## CHNH₂* on Pt(111)
rev-vdW-DF2 results
nearest surface Pt distance from adsorbate C: 2.03 angstrom
nearest surface Pt distance from adsorbate N: 2.12 angstrom
d_C–H of the adsorbed species: 1.10 angstrom
d_C–N of the adsorbed species: 1.47 angstrom
d_N–H of the adsorbed species: 1.03 angstrom